Simulation summary

## TiSi2-type TiGe2, (311)-oriented surface
RPBE results
RPBE ΔE_ads(*H): -0.06 eV
DFT-RPBE OH adsorption energy: -1.31 eV
E_ads(H) − E_ads(OH) (RPBE): 1.25 eV

## PbCa2Ge2 (P4/mbm, No. 127), (301)-oriented surface
r²SCAN results
surface energy: 0.68 J m-2

## Ga7Ni3 (Im-3m, No. 229)
r²SCAN results
lowest E_f (antisite pair): 1.71 eV

## Sc3As2Se (Immm, No. 71)
GGA-PBEsol results
formation energy per atom: -1.56 eV atom⁻¹